{"formula": "tantalum molybdenum sulfide (TaMoS4)", "case": "isolated sheet", "xc": "DFT-PBEsol", "remark": "doubtful: the cell and its end members may not have kept one structure", "enthalpy of mixing from the two-dimensional end members MoS2 and TaS2 of the same structure type [meV/atom]": 15.56}
{"formula": "tantalum molybdenum sulfide (Ta3MoS8)", "case": "isolated sheet", "xc": "DFT (LDA)", "remark": "doubtful: it includes the strain energy of another functional's geometry", "enthalpy of mixing from the two-dimensional end members MoS2 and TaS2 of the same structure type [meV/atom]": 14.06}